Simulation summary

Formula; Space group; Functional; Reciprocal of the direction-averaged inverse hole effective mass [m_e]
Al2B4N3P3; Amm2; rev-vdW-DF2; 0.602